Simulation summary

When a bismuth-for-germanium substitution (site 2 of 2) in Zn3Ga2Ge3N8 (space group Cmm2, orthorhombic) (1 in 6) is calculated with DFT (LDA), the density of states N(E) averaged over approximately EF ± 0.4 eV is 0.100 states/eV per atom.
When the (100) surface of Fe2PtNi (space group I4/mmm) (5.5 Å film) is calculated with r2SCAN+rVV10, the vacuum work function is 4.82 eV.
We ran MN12-SX on CaB2GeO6 (space group R-3) and found that its computed widest band gap in the vicinity of the Fermi level is 6.572 eV and its computed energy of the lowest unoccupied state relative to the highest occupied state is 6.572 eV.
When the (1 0 1) facet of La2Ni2O5 (space group P4_2/m, tetragonal) (8.3 Å film) is calculated with hybrid DFT (HSE06), the surface formation energy is 1.20 J m-2.
We ran DFT (r2SCAN) on the (1 0 0) facet of Ca2Pt2Ge (space group Fdd2, orthorhombic) (4.9 Å film) and found that its density of states N(E) averaged over approximately EF ± 0.2 eV is 0.455 states/eV per atom.
When a sheet of HfPt2S3Se3 (space group Cm) (2 layers) is calculated with rVV10 (remark: doubtful), the valence band maximum below the vacuum level is 5.67 eV.
We ran MS-PBEl on a neutral hydrogen interstitial in AsOF (space group P2_1, monoclinic) (36-atom cell) and found that its computed widest band gap in the vicinity of the Fermi level is 1.892 eV and its computed energy of the lowest unoccupied state relative to the highest occupied state is 1.589 eV.
When the (1 0 0) facet of Fe3N2 (space group Pnma, orthorhombic) (5.7 Å film) is calculated with hybrid DFT (HSE06), the computed band-gap energy is 0.00 eV.
We ran DFT-PBEsol on the (100) surface of SrCuNiF6 (space group C2) (5.4 Å film) and found that its surface formation energy is 0.37 J m-2.
When TbCo2B2 (space group I4/mmm, tetragonal) is calculated with HISS (remark: not the ground state), the computed band-gap energy is 0.00 eV.
When an indium-for-copper substitution in spinel GeCu2O4 (1 in 8) is calculated with hybrid DFT (HSE06) (remark: doubtful: the moment doesn't fit the electron count, so bands are partly filled on this k-mesh), the computed widest band gap in the vicinity of the Fermi level is 2.835 eV, the computed energy of the lowest unoccupied state relative to the highest occupied state is 0.000 eV, the net spin magnetisation per cell is 0.750 μ_B and the maximum site-projected spin moment is 0.770 μ_B.
We ran vdW-DF2 on As substituting for Se (site 7 of 10) in ZrSnPt3Se10 (space group P3m1) (1 in 30) and found that its ΔE_sub is 0.37 eV.
We ran BEEF-vdW on the (010) surface of SrZnSn2 (space group P21/m) (11.3 Å film) and found that its density of states N(E) averaged over approximately EF ± 0.2 eV is 0.441 states/eV per atom.
When a scandium-for-tantalum substitution (14-fold site) in Ta5Al3 (space group Fmmm, orthorhombic) (1 in 20) is calculated with PET-OMat-S (machine-learned potential), the ΔE_sub is 0.42 eV.
When a silver-for-silicon substitution in Fe5B2Si (space group I4/mcm, tetragonal) (1 in 4) is calculated with r2SCAN+rVV10, the density of states N(E) averaged over approximately EF ± 0.4 eV is 0.496 states/eV per atom, the DOS spin polarization near EF is -35.20 %, the net spin magnetisation per cell is 46.28 μ_B and the maximum site-projected spin moment is 2.642 μ_B.
We ran DFT (r2SCAN) on a neutral Sn interstitial in ZnIn2SnO6 (space group R3) (40-atom cell, from the pure elements) (remark: doubtful) and found that its defect formation enthalpy ΔHf is 6.35 eV.